Simulation summary

LDA run on Se2S (P21), Cl substituting for Se (site 2 of 2), 1 in 24 finished: total magnetic moment per cell = 0.997 Bohr magnetons, highest spin moment of any atom = 0.416 Bohr magnetons
PBEsol run on Cs3Ag2Cl3Br2 (Fmmm), Se substituting for Cl (next to 6 Cs), 1 in 9 finished: total magnetic moment per cell = 0.908 Bohr magnetons, highest spin moment of any atom = 0.698 Bohr magnetons
GW (G0W0 from r2SCAN) run on stannite Cu2CdSiTe4 (I-42m) finished: calculated largest energy gap near the Fermi level = 0.844 eV, calculated E_gap (HOMO-LUMO) = 0.844 eV
r2SCAN+rVV10+SOC run on (110) Sn2GeSi surface (I-42d), d_slab = 6.4 Å, hydrogen termination finished: electron affinity χ = 3.32 eV
HSE06 run on InNi4Ca2Sb3 (P-4m2), neutral Ni-site vacancy (VNi) (site 1 of 3), 30-atom supercell finished: DOS within ~0.4 eV of EF = 0.404 states/eV per atom
r2SCAN run on GaAl5Cu2La2 (Amm2) finished: average distance d_avg from Al to the 4 nearest atoms = 2.599 Å
r2SCAN run on Fe2Ti3Zr6Hf3Se4 (P31m) finished: average volume per atom = 18.3 Å³/atom
PBEsol run on GaAl2ScO6 (R3) finished: E_form = -2.93 eV atom⁻¹